MnInAlS4 (Imma); r²SCAN + spin-orbit coupling; orbital moments (spins along c, Mn): 0.005 μB; orbital moments (spins along b, Mn): 0.004 μB
Cr-Mn-Pt compound CrMn₂Pt (#139); r²SCAN + spin-orbit coupling; orbital moments (spins along c, Mn): 0.018 μB; orbital moments (spins along c, Pt): 0.072 μB; orbital moments (spins along a, Mn): 0.017 μB; orbital moments (spins along a, Pt): 0.054 μB